Calculated properties

At the DFT (PBEsol) level, Ni segregated to the Σ11 (113)[1-10] symmetric tilt GB in face-centred cubic Rh (Rh-site substitution, solute areal density 8.35 nm⁻²) (remark: the functionals differ on the solute's moment) shows a Ni solute magnetic moment of 0.00 Bohr magnetons.